[a collision-limit estimate on CCSD(T)//PBE0-D3(BJ)] gas-phase reaction B(NMe2)2(OH) → B(NMe2)2 + OH (remark: not checked against measurements): upper-limit estimate of log10(k∞ / s⁻¹) at T = 200 °C = -46.2, upper-limit estimate of log10(k∞ / s⁻¹) at T = 300 °C = -34.9, upper-limit estimate of log10(k∞ / s⁻¹) at T = 400 °C = -27.0
[HSE06 ΔSCF on r2SCAN+rVV10 geometries] a-SiO2 functionalized with OH at 4.1 groups/nm², Mg atom (bonded to 4 O of the surface) of the adsorbed product of the step O-H* + O-Mg(C5H5)* → (O)2Mg* + CpH (earlier: MgCp2 binds at O-H and loses Cp as CpH), coverage 0.69 per nm² (remark: not checked against measurements; one small patch, and a learned potential made the glass; the surface is metastable, as it has a lower form; the product may have lower forms): core-level Mg 2p3/2 binding-energy shift (relative to Mg bonded to 10 C in gaseous MgCp2) = 1.44 eV
[PBE0-D3(BJ)//ωB97X-D3(BJ)] ReOCl3⁺ formation from gas-phase ReO2Cl3 (e⁻ + ReO2Cl3 → ReOCl3⁺ + O + 2e⁻) (remark: not checked against measurements): 0 K thermochemical threshold energy = 13.20 eV
[ωB97X-D3(BJ)] gaseous Ge(SiH3)4⁻, doublet, anion of: tetrakis(silyl)germane: Hirshfeld charge q(Ge) = -0.16 e, least positive Hirshfeld charge on one silyl ligand = -0.26 e, most positive Hirshfeld charge on one silyl ligand = -0.16 e, unpaired spin population on germanium from Hirshfeld analysis = 0.27, lowest Hirshfeld spin population on one silyl ligand = 0.03, highest Hirshfeld spin population on one silyl ligand = 0.34